Compound	Case	Functional	Remark	Vacuum level at the polarization's positive face minus that at its negative face [eV]
suspended 6-cation-layer-thick membrane cut parallel to the (101) plane of polar orthorhombic HfO2 (Pmn2_1)	indexed on a 3.4 × 5.1 × 3.8 Å cell, 1×2 cell, with 1 × (O²⁻ added on the positive face and O²⁻ taken off on the negative face) per 52 Å² cell	LDA on r²SCAN+rVV10 geometries	not checked against measurements; it may have no barrier to the lower form; only metastable	0.48
free-standing (001) slab of polar orthorhombic (Pca21) Hf0.5Zr0.5O2 with 3 cation layers	polar axis along c, alternating Hf and Zr planes, clean surfaces	r²SCAN+rVV10	not checked against measurements; it may have no barrier to the lower form; only metastable	-2.39
free-standing (001) slab of polar orthorhombic (Pca21) ZrO2 with 6 cation layers	polar axis c, positive face has 1 O swapped out for N and negative face gains an equal number of H⁺ per 27 Å² cell	r²SCAN on r²SCAN+rVV10 geometries	not checked against measurements; sensitive to the arrangement of H	1.33
(0001) slab in vacuum with 6 cation layers cleaved from bulk wurtzite AlN (space group P6_3mc)	(2×2) cell, Cl⁻(ads) on the + face, H⁺(ads) on the − face, 3 of each per 33 Å²	HSE06 on r²SCAN+rVV10 geometries	not checked against measurements; sensitive to the arrangement of H	4.54